Calculated properties

9R-RuBaO₃ (space group R3̄m), +1.6% [0001] uniaxial strain
functional: HSE06 hybrid DFT
density of states within about 0.4 eV of the Fermi level: 0.365 states/eV per atom
energy relative to the unstrained cell: 2.565 meV/atom
uniaxial stress, positive in tension: 3.748 GPa

monoclinic Ta₁₀MoW intermetallic (space group C2/m), +0.75% isotropic strain within the (001) plane
functional: DFT-LDA
density of states within about 0.4 eV of the Fermi level: 1.144 states/eV per atom